DFT results

| Crystal | Space group | Case | Method | Remark | Result |
|---|---|---|---|---|---|
| Ge_i in amorphous Ta<sub>3</sub>N<sub>5</sub> | - | charge +4, Fermi level at mid-gap, mean over cells' lowest sites | HSE06 on r2SCAN geometries | not checked against measurements; a learned potential made the glass | solution energy relative to an isolated Ge atom -5.75 eV |
| interstitial Ru in amorphous SiBCN containing 8% H | - | charge -1, Fermi level at mid-gap, mean over cells' lowest sites | DD-PBE0 on r2SCAN geometries | not checked against measurements; the glass is a bond-switching model; charge or spin leaves the guest in some cells; the guest binds to a flaw of the glass in some cells; the glass settled further in some cells | solution energy relative to an isolated Ru atom -3.24 eV |
| tantalum nitride TaN | P-62m | C<sub>i</sub> defect, most stable site, C taken from diamond | RPBE on rescaled r2SCAN geometries | not checked against measurements; the lowest interstitial has a host atom off its site, which may take a high barrier to reach; in the undisturbed crystal it would dissolve less, bind to vacancies much more strongly and perhaps move faster | solution energy without ZPE correction 1.84 eV |
| borosilicate glass with four B for every 15 Si, containing one interstitial Ag atom | - | charge 0, mean over cells' lowest sites | HSE06 on r2SCAN geometries | not checked against measurements; the glass is a bond-switching model | solution energy relative to an isolated Ag atom 0.05 eV |